DFT results

Gd3Y5O12 (space group P1) by DFT (r2SCAN) → density 6.04 g/cc, energy relative to competing phases 1 meV per atom, cohesion energy 7.15 eV atom⁻¹